{"compound": "tetragonal molybdenum disilicide", "space_group": "I4/mmm", "system": "(001) cleavage through a layer of substitutional Ru on Mo sites, C11b structure, 2.44 Ru per nm² or 1 per 4 primitive cells of the plane, neutral cell, cut between atomic planes 1.33 Å apart, with Si outermost on both sides", "method": "r2SCAN", "remark": "not checked against measurements", "change in the rigid work of separation per Ru atom (from the pure crystal's) [eV]": -0.77, "peak traction (in rigid separation) [GPa]": 34.8, "relative change in the peak traction (from the pure crystal's) [%]": -1.5}